DFT (PBE) gives ScAlO3 [R32] (remark: doubtful) an electron effective mass of 1.88 electron masses.

DFT (PBE) gives Pb2SnGeCl8 [P2/m] an electron effective mass of 0.53 electron masses.

DFT (PBEsol) predicts that ordered In0.8Al0.2N [C2/m] has an electron effective mass of 0.11 electron masses.

DFT (PBEsol) predicts that Mg2ZnCd2O5 [Cm] has an electron effective mass of 0.19 electron masses.

DFT-LDA gives Hf2Ti2N4Br3Cl [Pm] (remark: doubtful) an electron effective mass of 0.44 electron masses.

optB88-vdW predicts that RbAgB2F8 [Amm2] has an electron effective mass of 0.89 electron masses.

DFT (PBE) gives In3AlB2P3Sb3 [P31m] an electron effective mass of 0.18 electron masses.

DFT-LDA gives a two-dimensional structure of SnO [Pmn21] (layer number N = 1) (remark: doubtful) an electron effective mass of 0.54 electron masses.